Task: estimate the HSE06 ΔSCF on r²SCAN+rVV10 geometries result for a surface Al atom (bonded to 3 O, and to F of the adsorbate; 0.5 Å above the adsorbate-free surface's top heavy atom) beside reacted MoF6 (split into F4Mo (on Al and O) and 2 × F (on Al)) on clean (0001)-oriented α-Al2O3 surface (coverage 0.73 per nm²) (remark: its lab check passed, but had no case like this; its calibration, in a metal, may not carry over; other products may be lower).
Answer: Al 2p3/2 core-level binding energy (CLBE, from the surface's pre-adsorption vacuum level, aligned to one measured peak) 78.41 eV